| Formula | Space group | Theory | Lattice parameter a [Å] | c-axis lattice parameter [Å] |
|---|---|---|---|---|
| RbNa2Ni3F9 | P6_3/mmc | PBE+U | 5.748 | 14.23 |